First-principles data

Calculations on Ru2RhNiAl4 [R-3m] (-3% uniaxial strain along [0001]) with DFT (PBEsol) yield a DOS within ~0.2 eV of EF of 0.190 states/eV per atom. With PBE+D3(BJ), we obtain for trigonal Pt3TeSe5 [P3m1] (+4.5% equibiaxial strain in (0001), other strain components zero) an elastic strain energy of 55.27 meV/atom and a ⟨σ∥⟩ (tension positive) of 8.973 GPa. Calculations on rhombohedral AlIn3O6 [R3] ((11-20) plane strained biaxially by +1.5%) with DFT (PBEsol) yield an average volume per atom of 11.8 A^3/atom. With SCAN, we obtain for a sheet of InI a VBM depth below vacuum of 5.15 eV. Calculations on monoclinic Mo2Ta2CN3 [C2/m] with MACE-MPA-0 (machine-learned potential) (remark: doubtful: it relaxed to a cell whose proportions differ from the given one's by over 8%) yield an average volume per atom of 10.7 A^3/atom. With DFT (PBEsol), we obtain for monoclinic Si6C5Ge [Cm] ((010) plane strained biaxially by -4.5%) a first-shell Si bond distance (max.) of 2.207 Å and an out-of-plane strain ε⊥ for the (010) orientation of 3.160 %. Calculations on TiNbAlC [P-6m2] (+1.6% biaxial strain in the (0001) plane, other dimensions held) with DFT (PBEsol) yield a DOS within ~0.2 eV of EF of 0.370 states/eV per atom, an elastic strain energy of 8.587 meV/atom and a ⟨σ∥⟩ (tension positive) of 6.333 GPa. Calculations on cubic RuTe2 ((001) plane strained biaxially by +2%) with DFT (PBE) (remark: doubtful: the gap is so narrow that the bands may be crossed or inverted) yield a computed direct band gap of 0.349 eV.